First-principles data

Formula	System	Method	Remark	Gibbs energy of activation at 25 °C taken as the largest increase from the reactants or any preceding minimum [kJ mol⁻¹]	per-bond log10 TST rate (rate in s⁻¹) for 1 M etchant at T = 25 °C	log k_2 (Eyring, per bond, k_2 in M⁻¹ s⁻¹, 25 °C, infinite dilution)
Si–O bond cleavage in the silicon oxynitride cluster model Si(NHSiH3)(OSiH3)(OH)-OSiH3 by HF in aqueous solution	3 additional explicit water molecules, 1 M etchant, associative mechanism	ωB97M-V/SMD//B3LYP-D4	this method missed its lab check	55.3	3.1	3.1